Computed values

PET-MAD-S 1.6+D3(BJ) (machine-learned potential) run on Bi4SSeTe4 (C2/m, no. 12), under 2 GPa finished: volume = 30.3 Å³ per atom
SCAN run on WMoSi4 (Cmme) finished: density of states within about 0.4 eV of the Fermi level = 0.088 states/eV per atom
GGA-PBE run on rutile MgF2 (P4_2/mnm, no. 136) finished: lowest optical phonon at the zone centre (negative if imaginary) = 92.20 cm⁻¹, mean electronic relative permittivity = 2.003, long-wavelength refractive index (mean over directions) = 1.415, birefringence (extraordinary less ordinary index) = 0.014 [experiment: electronic permittivity = 1.9 (rutile), refractive index = 1.38 (at 500 nm), size of the birefringence = 0.012 (single crystal, green light, optically positive)]
PET-OMat-S (machine-learned potential) run on Cu2GaAl2 (P3m1) finished: bulk modulus = 93 GPa
GGA-PBEsol run on Pb4GeSn3 (Cm) finished: energy of formation = 0.21 eV per atom
GGA-PBE run on Cr3Mn3Zn2C2 (P4mm, no. 99) finished: net moment = 1.07 μB per atom
GGA-PBEsol run on SnC (P6_3mc, no. 186) finished: volume = 15.9 Å³ per atom
AM05 run on BaCaTi2O6 (Cm, no. 8), same cell size and shape as BaSrTi2O6 finished: computed smallest direct gap = 2.533 eV